Simulation summary

crystal & case & method & remark & Zn 2p3/2 BE shift from the substrate signal [eV] \\
\hline
clean a-InGaZnO$_{4}$ slab & surface Zn atom (bonded to 4 O; 1.7 Å below the adsorbate-free surface's top heavy atom) beside reacted ZnMe2 (split into CH3Zn (on O) and CH3 (on In)), adsorption density 0.86 nm⁻² & HSE06 ΔSCF on r2SCAN+rVV10 geometries & its lab check passed, but had no case like this; one small patch, and a learned potential made the glass; other products may be lower & 0.35 \\